DFT results

Q: What does DFT (r2SCAN) give for hexagonal vanadium disilicide?
A: The shear modulus is 162.8 GPa and the Young's modulus is 379 GPa.
When it is measured, the shear modulus is 142 GPa and the Young's modulus is 331 GPa.

Q: What does DFT (r2SCAN) give for BaHgICl [P4/nmm]?
A: The shear modulus is 5 GPa and the Young's modulus is 14 GPa.

Q: What does DFT (r2SCAN) give for Ba8Mo8O23 [I4/mmm]?
A: The shear modulus is 91 GPa and the Young's modulus is 232 GPa.

Task: estimate the r²SCAN+U result for triclinic MnNbO3 [P-1].
Answer: shear modulus 59 GPa and Young's modulus 158 GPa

Task: estimate the DFT (r2SCAN) result for monoclinic NaRuSiO5 [C2/c].
Answer: shear modulus 67 GPa and Young's modulus 168 GPa

Q: What does DFT (PBEsol) give for Cu5Ga3 [Pmm2]?
A: The shear modulus is 54 GPa and the Young's modulus is 142 GPa.

Q: What does r²SCAN+U+rVV10 give for PrCu3ScTc3O12 [R-3]?
A: The shear modulus is 101 GPa and the Young's modulus is 264 GPa.

Q: What does DFT (r2SCAN) give for GdCuO2 [R-3m]?
A: The shear modulus is 33 GPa and the Young's modulus is 90 GPa.

Q: What does DFT (r2SCAN) give for orthorhombic Y2ReC2 [Pnma]?
A: The shear modulus is 77 GPa and the Young's modulus is 193 GPa.

Q: What does DFT (PBEsol) give for cubic Ni4N (tetranickel nitride) [Pm-3m]?
A: The shear modulus is 72 GPa and the Young's modulus is 196 GPa.

Q: What does DFT (r2SCAN) give for hexagonal Ti2Mn3Ge [P6_3/mmc]?
A: The shear modulus is 92 GPa and the Young's modulus is 210 GPa.

Q: What does DFT (r2SCAN) give for tetragonal Nb5MoSb2 [P-4m2]?
A: The shear modulus is 98 GPa and the Young's modulus is 251 GPa.

Task: estimate the DFT (r2SCAN) result for trigonal Ti2SiO6 [P-31m].
Answer: shear modulus 164 GPa and Young's modulus 409 GPa

Q: What does r²SCAN+rVV10 give for Bi2Sb [R-3m]?
A: The shear modulus is 11 GPa and the Young's modulus is 30 GPa.

Q: What does DFT (r2SCAN) give for FeAlSi [P4/nmm]?
A: The shear modulus is 87 GPa and the Young's modulus is 214 GPa.

Task: estimate the DFT (r2SCAN) result for V2Al5C5 [P63/mmc].
Answer: shear modulus 131 GPa and Young's modulus 314 GPa

Task: estimate the r²SCAN+U result for monoclinic La2Cu2Tc3O10 [P2_1/c].
Answer: shear modulus 43 GPa and Young's modulus 118 GPa

Q: What does DFT (r2SCAN) give for cubic TaOsAs [F-43m]?
A: The shear modulus is 77 GPa and the Young's modulus is 206 GPa.

Task: estimate the r²SCAN+rVV10 result for monoclinic (KrF2)2·HF [Cm].
Answer: shear modulus 8 GPa and Young's modulus 21 GPa

Q: What does r²SCAN+U give for Ca11Fe2O14 [P-3m1]?
A: The shear modulus is 74 GPa and the Young's modulus is 185 GPa.

Task: estimate the DFT (PBEsol) result for tetragonal Ti3CoOs [I4mm].
Answer: shear modulus 91 GPa and Young's modulus 237 GPa

Task: estimate the r²SCAN+U result for monoclinic LaNiO2 [C2/m].
Answer: shear modulus 22 GPa and Young's modulus 62 GPa

Task: estimate the DFT (r2SCAN) result for tetragonal La5Fe2Nb2Si2N7 [I4/mmm].
Answer: shear modulus 61 GPa and Young's modulus 157 GPa

Task: estimate the DFT (r2SCAN) result for BaMn4F12 [P4/mmm].
Answer: shear modulus 30 GPa and Young's modulus 81 GPa

Task: estimate the r²SCAN+U result for BaCuO2 [Cmcm].
Answer: shear modulus 36 GPa and Young's modulus 95 GPa

Q: What does r²SCAN+U give for tetragonal GaV2O4 [I4_1md]?
A: The shear modulus is 79 GPa and the Young's modulus is 211 GPa.

Task: estimate the DFT (r2SCAN) result for Heusler Co2FeIn.
Answer: shear modulus 75 GPa and Young's modulus 194 GPa

Task: estimate the r²SCAN+rVV10 result for monoclinic Ag2TaXeF11 [C2/c].
Answer: shear modulus 13 GPa and Young's modulus 32 GPa

Task: estimate the DFT (r2SCAN) result for rhombohedral YFe2RuB2 [R-3m].
Answer: shear modulus 101 GPa and Young's modulus 255 GPa

Q: What does DFT (r2SCAN) give for beta-brass (CuZn)?
A: The shear modulus is 40.1 GPa and the Young's modulus is 110 GPa.
Experimentally, it has a shear modulus of 36.9 GPa (298 K, Hill average of single-crystal elastic constants, ultrasonic). Experimentally, CuZn (bcc) has a Young's modulus of 98.067 GPa (polycrystal).

Task: estimate the DFT (r2SCAN) result for VNi6Al [P4/mmm].
Answer: shear modulus 116 GPa and Young's modulus 297 GPa

Task: estimate the DFT (r2SCAN) result for monoclinic LiAl2H7 [C2/c].
Answer: shear modulus 41 GPa and Young's modulus 92 GPa